Calculations on the etch step F(g) → F (on its neighbour Si), with the surface's Si-Si parted (the first reaction of F• near the C-Si back bond of (*Si)2CF2; once the site has reacted with 1 F2; C in place of the reacting Si atom) on mono-F-terminated Si(100)-(2×1) (one F bonded to each dimer atom) (1.18 nm² cell) with HSE06-D3(BJ)//r²SCAN+rVV10 (remark: this method missed its lab check on barriers; a barrierless path may exist; a lower path may exist; another bond may react more easily; its electronic state is in doubt; semilocal DFT tends to lower or remove radicals' barriers; the etchant has already bound at the start; the path was followed in a higher electronic state; the saddle covers only part of the step; the saddle may be that of another motion) yield an energy barrier for the back reaction of 0.82 eV.